RPBE ΔSCF on r2SCAN+rVV10 geometries predicts that a surface Cu atom (bonded to 9 Cu, and to O of the adsorbate; 0.2 Å above the adsorbate-free surface's top heavy atom) beside intact adsorbed AlMe2(OiPr) on pristine copper (111) substrate (adsorbed at a surface density of 0.67 × 10¹⁴ per cm²) (remark: its lab check passed, but had no case like this) has a Cu 2p3/2 BE (vs. EF, one-point calibration to experiment) of 932.44 eV and a binding energy offset of the copper 2p3/2 photoemission peak from the substrate's own peak of -0.37 eV.